Simulation summary

Q: What does DFT (r2SCAN) give for RuP4 [#15]?
A: The m_e*[001] is 0.49 mₑ, the effective mass of electrons along the crystallographic b axis is 1.9 mₑ and the effective mass of electrons normal to the (100) plane is 3.4 mₑ.

Q: What does DFT (r2SCAN) give for Co5Y8 [#14]?
A: The Fermi-level DOS projected onto Y 4d orbitals (per eV per Y atom) is 0.71 and the Fermi-level DOS projected onto Co 3d orbitals (per eV per Co atom) is 0.52.

Task: estimate the DFT (r2SCAN) result for Re4YB4 [#137].
Answer: EFG V_zz (B) 0.40 ×10²¹ V/m², boron electric field gradient (EFG) asymmetry parameter 0.83, absolute value of eQV_zz/h at the boron nucleus 0.390 MHz and maximum boron nuclear quadrupole resonance (NQR) frequency 0.216 MHz

Task: estimate the DFT (r2SCAN) result for GaPt2ScSr [#119].
Answer: gallium 4p occupation number per atom 2.4 and DOS-weighted average of E − E_F over occupied Ga 4p states -3.12 eV